Computed values

Sr3Mn2O7 in No. 139, Re-on-Mn substitution (Re_Mn), 1 out of 8; r2SCAN (remark: not the ground state); lattice constant a 3.859 angstrom; c 20.00 angstrom; average distance from the dopant site to its 6 nearest neighbors 1.905 angstrom; lattice volume change on a per-atom basis 2.907 %
Nb5Au2 in No. 139; r2SCAN; lattice constant a 3.374 angstrom; c 21.96 angstrom
rhombohedral BiAlO3 in R3c, P substituting for Al, 1 in 8; HSE06; lattice constant a 5.445 angstrom; c 13.56 angstrom; average distance from the dopant site to its 6 nearest neighbors 2.085 angstrom; lattice volume change on a per-atom basis 4.330 %
BaSb in No. 189, K-on-Ba substitution (K_Ba) (site 2 of 2), 1 out of 18; r2SCAN; lattice constant a 9.345 angstrom; c 6.943 angstrom; average distance from the dopant site to its 6 nearest neighbors 3.694 angstrom; lattice volume change on a per-atom basis 0.133 %
Si5C7 in Pmm2, As substituting for Si (site 4 of 5), 1 in 20; r2SCAN; lattice constant a 2.935 angstrom; cell parameter along the b axis 3.003 angstrom; c 13.40 angstrom; average distance from the dopant site to its 4 nearest neighbors 1.910 angstrom; lattice volume change on a per-atom basis 0.416 %
C2N2H5Cl in No. 36; HSE06+D3; lattice constant a 5.043 angstrom; cell parameter along the b axis 9.064 angstrom; c 9.758 angstrom; density 1.378 g/cm^3; mean nearest-neighbour (NN) spacing 1.183 angstrom; average interlayer spacing 4.879 angstrom
CaLaAg4Si4 in No. 123, Ge-on-Si substitution (Ge_Si) (site 1 of 2), 1 out of 16; r2SCAN; lattice constant a 4.281 angstrom; c 10.63 angstrom; average distance from the dopant site to its 5 nearest neighbors 2.636 angstrom; lattice volume change on a per-atom basis 0.376 %
Ag2Cu5Al5 in No. 156; r2SCAN; lattice constant a 2.779 angstrom; c 25.45 angstrom
WTe2 in No. 187; r²SCAN+rVV10; lattice constant a 3.537 angstrom; c 22.06 angstrom; density 9.150 g/cm^3; mean nearest-neighbour (NN) spacing 2.722 angstrom; average interlayer spacing 7.353 angstrom; vs observed: WTe2 (Pmn21): density 9.43 g/cm³
Sr2NiGe in No. 160, Zn-on-Ge substitution (Zn_Ge), 1 out of 7; r2SCAN; lattice constant a 4.225 angstrom; c 24.53 angstrom; average distance from the dopant site to its 3 nearest neighbors 2.498 angstrom; lattice volume change on a per-atom basis -0.372 %
In5AlAs6 in No. 6, Sn-on-In substitution (Sn_In) (site 5 of 5), 1 out of 10; r2SCAN; lattice constant a 7.435 angstrom; cell parameter along the b axis 4.285 angstrom; c 10.49 angstrom; average distance from the dopant site to its 4 nearest neighbors 2.662 angstrom; lattice volume change on a per-atom basis 1.415 %
HgS in No. 31; rev-vdW-DF2 (remark: doubtful: a label or description may not fit the structure that was computed); lattice constant a 11.51 angstrom; cell parameter along the b axis 4.017 angstrom; c 6.322 angstrom
CoNi3 in No. 123; PBEsol; lattice constant a 2.440 angstrom; c 6.961 angstrom; density 9.413 g/cm^3; mean nearest-neighbour (NN) spacing 2.440 angstrom; shortest interatomic contact 2.440 angstrom
Ba2Ti2O5 in No. 123; r2SCAN; lattice constant a 3.971 angstrom; c 8.176 angstrom
MnHfAs2O8 in I-4m2; r2SCAN (remark: not the ground state); lattice constant a 6.751 angstrom; c 6.133 angstrom
CdHgSeTe in No. 115, Zn-on-Cd substitution (Zn_Cd), 1 out of 8; r2SCAN; lattice constant a 4.491 angstrom; c 12.60 angstrom; average distance from the dopant site to its 4 nearest neighbors 2.580 angstrom; lattice volume change on a per-atom basis -1.381 %
Al7P4Sb3 in R3, Te substituting for Sb, 1 in 12; r2SCAN; lattice constant a 10.78 angstrom; c 9.973 angstrom; average distance from the dopant site to its 4 nearest neighbors 2.724 angstrom; lattice volume change on a per-atom basis -0.219 %
tetragonal Rb2KInF6, Pb-on-In substitution (Pb_In), 1 out of 4; HSE06; lattice constant a 6.460 angstrom; c 9.388 angstrom; average distance from the dopant site to its 6 nearest neighbors 2.224 angstrom; lattice volume change on a per-atom basis 2.062 %
Mg5Se4Te in I-4m2; HSE06; lattice constant a 4.290 angstrom; c 30.14 angstrom; density 3.383 g/cm^3; mean nearest-neighbour (NN) spacing 2.606 angstrom; shortest interatomic contact 2.588 angstrom
Ni4AgCu4Sn3 in Cm; r2SCAN; lattice constant a 13.79 angstrom; cell parameter along the b axis 3.738 angstrom; c 7.774 angstrom
alpha-NiMoO4, Nb-on-Mo substitution (Nb_Mo) (site 2 of 2), with 25% niobium; r2SCAN; lattice constant a 9.548 angstrom; cell parameter along the b axis 8.619 angstrom; c 7.699 angstrom; average distance from the dopant site to its 4 nearest neighbors 1.899 angstrom; lattice volume change on a per-atom basis -0.710 %
HfZr2S3Se3 in No. 146; HSE06+D3; lattice constant a 6.413 angstrom; c 18.54 angstrom; density 5.235 g/cm^3; mean nearest-neighbour (NN) spacing 2.580 angstrom; average interlayer spacing 6.181 angstrom
Sc3Cu4Ge4 in No. 12, Zr-on-Sc substitution (Zr_Sc) (6-fold site), 1 out of 9; r2SCAN; lattice constant a 7.641 angstrom; cell parameter along the b axis 13.26 angstrom; c 4.007 angstrom; average distance from the dopant site to its 6 nearest neighbors 2.846 angstrom; lattice volume change on a per-atom basis -0.159 %
La2YPt4Ga3 in No. 21, Pb-on-Ga substitution (Pb_Ga) (8-fold site), 1 out of 9; PBEsol; lattice constant a 6.069 angstrom; cell parameter along the b axis 6.087 angstrom; c 11.22 angstrom; average distance from the dopant site to its 8 nearest neighbors 3.015 angstrom; lattice volume change on a per-atom basis 1.921 %